Simulation summary

At the PBEsol+SOC level, Ni2Ti3Cu3Al2 [Pm, monoclinic] shows a calculated VBM–CBM gap of 0.00 eV.
At the PBEsol level, NaRuFeP2 [C2, monoclinic] (remark: doubtful: it relaxed to a cell whose proportions differ from the given one's by over 8%) shows a calculated VBM–CBM gap of 0.00 eV.
According to PBEsol, HfIrAu [Cmcm, orthorhombic] has a calculated VBM–CBM gap of 0.00 eV.
At the PBEsol level, CaLaIrAu [Amm2] shows a calculated VBM–CBM gap of 0.00 eV.